Computed values

## 5-layer stack of BN in Ab Ca Bc Ca Ac stacking, sites lettered from the bottom, anions in capitals
r²SCAN+rVV10 results
remark: not checked against measurements
mean electrostatic potential at layer 5's atoms minus layer 4's (from the bottom): -22.5 mV
electron transfer upward from layer 4 to layer 5: 0.17 ×10¹² cm⁻²

## 5-layer stack of WS2 in AbA CaC AbA CaC AcA stacking, sites lettered from the bottom, anions in capitals
r²SCAN+rVV10 results
remark: not checked against measurements
mean electrostatic potential at layer 5's atoms minus layer 4's (from the bottom): -7.2 mV
electron transfer upward from layer 4 to layer 5: 0.10 ×10¹² cm⁻²